When O3 Sn2 [C2/m, monoclinic] (+2% biaxial strain parallel to (001)) is calculated with r²SCAN+D3(BJ), the lowest optical phonon at the zone centre (negative if imaginary) is 58.72 cm⁻¹.
When ordered Hf0.5Zr0.5O2 [P-4m2, tetragonal] (under 10 GPa) is calculated with r2SCAN meta-GGA, the lowest optical phonon at the zone centre (negative if imaginary) is 129.2 cm⁻¹ and the lattice thermal conductivity along the c axis at 300 K is 5.864 W/(m K).
When CsRb2Na3Sb2 [R-3m] is calculated with MACE-MPA-0 (machine-learned potential), the lowest optical phonon at the zone centre (negative if imaginary) is 16.14 cm⁻¹.
When ZrIrCoAl [F-43m] (+2.4% biaxial strain in the (001) plane, other dimensions held) is calculated with r2SCAN meta-GGA, the lowest optical phonon at the zone centre (negative if imaginary) is 147.2 cm⁻¹.